crystal; system; theory; remark; result
HCOOH* → COOH* + H* on Cp-precovered Rh(211) (1.7 Cp/nm²); 1.78 nm² cell; harmonic transition-state theory on optB88-vdW//rev-vdW-DF2; "the same calculation in rev-vdW-DF2 missed its lab check on clean surfaces' barriers; the barrier may be too high, as the path starts above the reactants' lowest state; the layer rearranges into a higher form than its reference, and a lower one may exist; the search may have missed a lower arrangement of the layer; the saddle is mainly another motion than the bond's breaking"; "base-10 logarithm of the forward reaction rate constant in s⁻¹ at 200 °C 7.0; base-10 logarithm of the forward reaction rate constant in s⁻¹ at 300 °C 7.9; base-10 logarithm of the forward reaction rate constant in s⁻¹ at 400 °C 8.6; log10 of the reverse reaction rate per site in s⁻¹ at unit coverages and 300 °C 1.5"
reaction Ir(MeCp)(chd)* → Ir(cyclo[C(CH2)CHCHCHCH])(chd)* + H* on Ir(211) precovered with 5.5 H per nm²; 1.82 nm² cell, chd: 1,3-cyclohexadiene; harmonic transition-state theory on r²SCAN+rVV10//rev-vdW-DF2; "the same calculation in rev-vdW-DF2 missed its lab check on clean surfaces' barriers; an adsorbate's ring lies on the surface, and has nearly left its metal; may be too fast, as any rise to the separated fragments isn't counted"; "base-10 logarithm of the forward reaction rate constant in s⁻¹ at 200 °C 9.6; base-10 logarithm of the forward reaction rate constant in s⁻¹ at 300 °C 10.3; base-10 logarithm of the forward reaction rate constant in s⁻¹ at 400 °C 10.7"
the reaction Ru(PF3)5* → Ru(PF3)4* + PF3* on Ru(0001) precovered with 7.5 H per nm²; 1.59 nm² cell; harmonic transition-state theory on optB88-vdW//rev-vdW-DF2; "the same calculation in rev-vdW-DF2 missed its lab check on clean surfaces' barriers; the barrier may be too high, as the path starts above the reactants' lowest state; no saddle was found on the path; may be too fast, as any rise to the separated fragments isn't counted"; "base-10 logarithm of the forward reaction rate constant in s⁻¹ at 200 °C -0.3; base-10 logarithm of the forward reaction rate constant in s⁻¹ at 300 °C 1.8; base-10 logarithm of the forward reaction rate constant in s⁻¹ at 400 °C 3.3; log10 of the unblocked reaction probability per gas-surface encounter at 300 °C (no blocking by the layer) -9.2"